{"formula": "Sc2ZnSe", "sg": "Cmcm", "xc": "r2SCAN", "formation energy [eV/atom]": -1.10}
{"formula": "NiRu₃As₆P₂", "sg": "P2/m, no. 10", "xc": "r2SCAN", "formation energy [eV/atom]": -0.43}
{"formula": "HfTiC₂", "sg": "R3̄m, no. 166", "xc": "r2SCAN", "formation energy [eV/atom]": -0.99}
{"formula": "Y2Pt3ZnSn4", "sg": "P-4m2", "xc": "r2SCAN", "formation energy [eV/atom]": -0.75}
{"formula": "AgZn4Ga4", "sg": "I4/mmm", "xc": "r2SCAN", "formation energy [eV/atom]": 0.10}
{"formula": "Sc₄SiCBi", "sg": "Cmcm, no. 63", "xc": "r2SCAN", "formation energy [eV/atom]": -0.78}
{"formula": "C2H5N4O3PZn", "sg": "P21/c", "xc": "r²SCAN+rVV10", "formation energy [eV/atom]": -0.76}
{"formula": "MgPd₃Ga₂", "sg": "P4/mmm, no. 123", "xc": "r2SCAN", "formation energy [eV/atom]": -0.65}
{"formula": "Sr₈AgZn₂", "sg": "Cm, no. 8", "xc": "r2SCAN", "formation energy [eV/atom]": -0.05}
{"formula": "strontium carbide (SrC₂)", "sg": "C2/m, no. 12", "xc": "r2SCAN", "formation energy [eV/atom]": -0.14, "observed": "SrC2 (tetragonal, I4/mmm): formation enthalpy -84.5 kJ/mol (298 K)"}
{"formula": "Cs₂Sc₂TiSe₆", "sg": "C2/m, no. 12", "xc": "r²SCAN+rVV10", "formation energy [eV/atom]": -1.72}
{"formula": "Rb4I2BrCl", "sg": "P2/m", "xc": "r²SCAN+rVV10", "formation energy [eV/atom]": -1.91}